First-principles data

Formula & Case & Functional & Remark & IP [eV] \\
\hline
TaIrTe$_{4}$ (tantalum iridium telluride) & 2D sheet, +1% biaxial strain in its plane & PBEsol & - & 4.45 \\
W$_{2}$Se$_{3}$S & 2D sheet, +3% uniaxial strain along a shortest lattice vector & HSE06@PBE & - & 5.41 \\
PtPdSe$_{2}$S$_{2}$ & 2D sheet, -0.8% biaxial strain in its plane & HSE06 & - & 6.13 \\
GeSb$_{2}$Se$_{2}$Te$_{2}$ & 2D sheet & LDA & doubtful & 5.82 \\